First-principles data

formula & case & theory & remark & average BEC of Zr along a [e] & mean Born effective charge Z*_bb of Zr [e] & site-averaged BEC of Zr along c [e] & average BEC of Ti along a [e] & mean Born effective charge Z*_bb of Ti [e] & site-averaged BEC of Ti along c [e] \\
\hline
perovskite SrTiO3 with 6 Ca for Sr and 6 Zr for Ti in 8 formula units & one quasi-random cell, stress-free, space group P1, pseudocubic axes a ≤ b ≤ c & PBEsol on r2SCAN+rVV10 geometries & not checked against measurements & 5.96 & 6.03 & 5.87 & 5.95 & 5.98 & 5.41 \\